First-principles data

## rutile (TiO2), +2.4% biaxial strain in the (110) plane
PW91 results
computed smallest direct gap: 1.768 eV
experiment: unstrained TiO2 (rutile, P42/mnm): smallest direct gap = 3.2 eV

## SrSn3 (Pm-3m, No. 221)
MACE-MPA-0 (machine-learned potential) results
shear modulus (Hill average): 18.90 GPa
Young's modulus (Hill average): 48.16 GPa
elastic constant C11: 53.34 GPa
elastic constant C12: 26.57 GPa
elastic constant C44: 23.82 GPa
Poisson's ratio (Hill average): 0.274